trigonal Ag2Ga2SeSTe2 (space group P3m1), 1/1 SL | PBE | density of states within about 0.4 eV of the Fermi level: 0.369 states/eV per atom